Calculated properties

When the O-transfer step from adsorbed CHC(CF3)(O)O to the Ir(100) surface, CHC(CF3)(O)O* → CHC(CF3)O* + O* is calculated with RPBE//rev-vdW-DF2 (remark: the barrier may be too low, as DFT didn't follow the whole path), the barrier height from the adsorbed reactant to the transition state is 0.11 eV.
We ran DFT-r2SCAN on a Zn atom (bonded to 4 O; 3.11 Å from the defect) at interstitial H (charge -1; as H on metal; nearest metals In at 1.9 Å, In at 2.0 Å, Zn at 2.8 Å, In at 2.9 Å and Zn at 3.1 Å) in amorphous ternary oxide containing indium and zinc in a mole ratio of 1 to 2 (remark: such values missed their lab check; a learned potential made the glass; usually not the lowest form at this charge) and found that its QCC C_Q for Zn-67 is 20.5 MHz and its EFG asymmetry parameter η is 0.83.
We ran r2SCAN-D4//ωB97X-D3(BJ) on the gas-phase insertion WOF4 + SiHCl → WO(SiHClF)F3 (remark: the same calculation in ωB97M-V missed its lab check on transition metals' reaction enthalpies) and found that its molar reaction enthalpy Δ_rH at T = 298 K is -199.5 kJ/mol.
When an interstitial O defect in the near-interface region of an amorphous Al2O3/monolayer MoS2 stack (0.2 Å into the monolayer MoS2 from interface 1, bonded to 1 S at charge 0, bonded to 1 Al + 1 S at charge -2) is calculated with r2SCAN+rVV10 (remark: one site in one model; one charge is only metastable; includes a wider rearrangement of the stack; the defect moves or rebonds away from this site; not converged with the cell's size; the same calculation in HSE06 missed its lab check), the trap energy above the valence band of 1L MoS2, 0/-1 transition is 1.92 eV and the trap energy above the valence band of 1L MoS2, 0/-2 transition is 1.89 eV.
We ran DFT-HSE06 on interstitial Co in alpha-Al2O3 (R-3c) (charge +1, spin 1, about S6 symmetry, nucleus: Al with 6 O at 1.83 to 2.03 Å, 2.81 Å from the atom with the most spin, mean of 6 alike) (remark: the isotropic part lacks core polarization) and found that its smallest-magnitude principal value of the ²⁷Al hyperfine tensor is 1.00 MHz, its intermediate-magnitude principal value of the ²⁷Al hyperfine tensor is -1.53 MHz and its aluminum-27 A-tensor principal value with the largest magnitude is -1.56 MHz.
When a free-standing (001) film of 6 cation layers cut from polar orthorhombic (Pca21) ZrO2 (polar axis c, 1×2 cell, with 2 × (OH⁻ added on the positive face and H⁺ added on the negative face), doped with 1 Zn for Zr and 1 O vacancy per 53 Å² cell, dopants in the outermost cation layer at the polarization's negative face) is calculated with r2SCAN+rVV10 (remark: not checked against measurements; sensitive to the arrangement of H), the vacuum-level step change ΔΔE_vac (doped minus undoped, positive minus negative side of the polarisation) is -0.91 eV.
When As on Ge's site next to In on Ge's site in diamond-cubic Ge (Fd-3m) (at the measured lattice, charge 0, atom: In with 3 Ge at 2.55 to 2.56 Å and 1 As at 2.62 Å, part of the defect) is calculated with PBEsol ΔSCF on r2SCAN geometries (remark: such values missed their lab check, which had only other elements; one k-point can split like atoms by about 0.3 eV), the ΔE_B(In 3d) relative to In_Ge (q = -1) is 0.45 eV.
We ran r2SCAN+rVV10 on a SnSSe/SnS2 stack with the upper layer slid 1/6 of the long diagonal away from AbC CbA stacking, SnSSe uppermost in S-Sn-Se order from the bottom (sites lettered from the bottom, anions in capitals, strained to a common lattice, AbC AcB is at 1/3) (remark: not checked against measurements) and found that its relative stacking energy (AbC AcB set to zero) is 49.70 meV per unit cell, its interlayer distance between facing atomic planes is 3.488 Å and its potential step (top vacuum minus bottom vacuum) is 302.2 mV.